* NbMoN2 (P-3m1): PBEsol mean atomic volume 10.3 A^3/atom
* ordered YTa0.5Nb0.5O4 (P1), 1/1 superlattice: PBE mean atomic volume 12.1 A^3/atom
* ThBi3 (Pm-3m): PBEsol mean atomic volume 29.2 A^3/atom
* MnFe2Ni (Pmmm): vdW-DF-cx mean atomic volume 11.2 A^3/atom
* B2PSb (R3m): LDA mean atomic volume 14.4 A^3/atom
* TaInSeS (Pmm2), 1/1 superlattice: AM05 mean atomic volume 22.0 A^3/atom
* CoNiGeSi (Pm), 2/2 superlattice: MACE-MPA-0 (machine-learned potential) mean atomic volume 12.7 A^3/atom
* NiPtAg2Cu4 (P4/mmm), 2 + 2 superlattice: PBEsol mean atomic volume 13.0 A^3/atom
* ordered W0.25Mo0.75 (P4/mmm): r2SCAN mean atomic volume 15.7 A^3/atom
* ordered CaTe0.5Se0.5 (P4/mmm), 3/3 superlattice: PET-MAD-S 1.6 (machine-learned potential) mean atomic volume 29.5 A^3/atom
* MgZnHgTe3 (Imm2): r2SCAN mean atomic volume 32.5 A^3/atom
* TaInSe2 (P-6m2): revPBE mean atomic volume 25.2 A^3/atom